Compound  Case  Functional  Remark  ¹⁷⁷Hf isotropic hyperfine parameter a_iso [MHz]  ¹⁷⁷Hf anisotropic hyperfine parameter b (A∥ = a + 2b) [MHz]
monoclinic hafnia  S substituting for O adjacent to Sc substituting for Hf, charge 0, spin 1/2, on the O site with 3 Hf at a mean 2.08 Å, about C1 symmetry, nucleus: Hf with 6 O at 2.07 to 2.19 Å and 1 S at 2.44 Å, 2.44 Å from the atom with the most spin  PBEsol on HSE06 geometries  this charge is never the stable one; the isotropic part lacks core polarization  -11.1  -0.48